Calculated properties

The reaction O-Co(iPr-amd)* + H2O → O-Co(OH)* + HiPr-amd (co-reactant's ligand exchange; following O-H* + Co(iPr-amd)2 → O-Co(iPr-amd)* + HiPr-amd; the grafted Co is bonded to one O and one OH of the surface; iPr-amd = N,N'-diisopropylacetamidinato) on α-cristobalite SiO2(101) with 4.9 single silanols per nm² (1.63 nm² cell) was studied in r2SCAN+rVV10 (remark: not checked against measurements; the reference surface isn't in its lowest form; the reference surface relaxed to a lower form), where its adsorption energy before reaction (negative if bound) equals -0.84 eV, its reaction energy (from the separated reactants to the separated products) equals 0.95 eV, its reaction energy (from the separated reactants to the separated products, at the best site found) equals 0.54 eV, its reaction energy (from the separated reactants to the adsorbed products, before desorption) equals -0.94 eV and its desorption energy of the gaseous product equals 1.89 eV.